First-principles data

| Crystal | System | Theory | Result |
|---|---|---|---|
| antipolar orthorhombic (Pbca) HfO2 with Ce on 6.25% of the cation sites, with the dopants filling adjacent cation planes in turn, normal to the polar phase's c axis | no external stress, supercell composition Hf30Ce2O64 | r2SCAN+rVV10 | mean Bader charge of Ce 2.41 e; mean Bader charge of Hf 2.73 e; mean Bader charge of O -1.36 e |
| antipolar orthorhombic (Pbca) ZrO2 with Ce on 6.25% of the cation sites | clamped to the polar phase's (001) plane at -2% biaxial strain, in its own lowest orientation, one quasi-random Zr30Ce2O64 cell | r2SCAN+rVV10 | mean Bader charge of Ce 2.41 e; mean Bader charge of Zr 2.69 e; mean Bader charge of O -1.34 e |
| non-polar orthorhombic (Pbcn) HfO2 with Ce on 12.5% of the cation sites, with the dopants filling adjacent cation planes in turn, normal to the polar phase's b axis | no external stress, supercell composition Hf28Ce4O64 | r2SCAN+rVV10 | mean Bader charge of Ce 2.44 e; mean Bader charge of Hf 2.73 e; mean Bader charge of O -1.35 e |
| Hf0.5Zr0.5O2 in the tetragonal P42/nmc phase with 6.25% cerium substitution on the cation sublattice | Hf15Zr15Ce2O64 SQS supercell, one configuration, matched to the polar phase's (111) plane at 0% biaxial strain, own lowest-energy orientation | r2SCAN+rVV10 | mean Bader charge of Ce 2.42 e; mean Bader charge of Hf 2.74 e; mean Bader charge of Zr 2.70 e; mean Bader charge of O -1.35 e |
| tetragonal (P42/nmc) Hf0.5Zr0.5O2 with Ce on 9.38% of the cation sites | stress-free, one quasi-random Zr15Hf14Ce3O64 cell | r2SCAN+rVV10 | mean Bader charge of Ce 2.42 e; mean Bader charge of Hf 2.73 e; mean Bader charge of Zr 2.70 e; mean Bader charge of O -1.34 e |